Simulation summary

Q: What does DFT (PBE) give for Co$_3$PdSi$_4$ (space group R3)?
A: The a is 6.388 angstrom, the unit-cell parameter c is 7.955 angstrom, the calculated density is 7.011 g cm⁻³, the mean nearest-neighbour distance is 2.348 angstrom and the Pd–neighbour distance averaged over the 13 closest atoms is 2.624 angstrom.

Q: What does rigid-ion Morse (force field) give for titanium orthosilicate (space group Imm2)?
A: The mean atomic volume is 20.8 Å3/atom.

Q: What does PBE+D3(BJ) give for a two-dimensional crystal of TiSnSe$_4$ (space group C2/m) (1 layer thick)?
A: The calculated band gap is 0.00 eV.

Task: estimate the DFT (PBE) result for CoCuGa3 (space group P3m1).
Answer: DOS within ~0.2 eV of E$_F$ 0.303 states/eV per atom

Q: What does DFT (PBEsol) give for a Zr$_\text{Nb}$ center in R-diniobium pentoxide (1/8 substitution)?
A: The calculated maximum bandgap in the neighbourhood of the Fermi energy is 2.118 eV and the calculated HOMO-LUMO energy gap ΔE$_{HL}$ is 0.000 eV.
When undoped Nb2O5 (amorphous) is measured, the band gap is 3.4 eV.

Task: estimate the DFT (PBE) result for ordered Ge$_{0.5}$Si$_{0.5}$O$_2$ (110) (space group C222$_1$) (d$_{slab}$ = 15.2 Å).
Answer: calculated band gap 4.09 eV

Q: What does DFT (PBE) give for a S$_\text{F}$ center in gallium(III) fluoride (space group R-3c) (16.7% S doping)?
A: The total magnetic moment per cell is 1 μ_B and the largest local magnetic moment (spin contribution) is 0.949 μ_B.

Task: estimate the rev-vdW-DF2 result for hafnium(IV) oxide (100) (space group P4$_2$/nmc) (d$_{slab}$ = 16.2 Å).
Answer: IP 5.90 eV